Computed values

| Formula | Case | Functional | Remark | Mean Sb nearest-neighbour bond length [Å] | Shortest distance from Sb to an atom in its first coordination shell [Å] | Longest Sb nearest-neighbor bond length [Å] | Sb off-centering distance [Å] | Mean nearest-neighbour distance at the substitution site in the pristine host [Å] | Average linear lattice expansion if the cell were free to relax [%] |
|---|---|---|---|---|---|---|---|---|---|
| P63mc 4H-SiC with 2.78% Sb occupancy of the C sublattice (1.3×10²¹ cm⁻³) | periodic array of neutral dopants, site beside 4 Si (hexagonal), at the undoped r2SCAN lattice, site symmetry 3m | r²SCAN | not checked against measurements; another form is close in energy, and other methods may prefer it | 2.301 | 2.296 | 2.315 | 0.00 | 1.886 | 1.049 |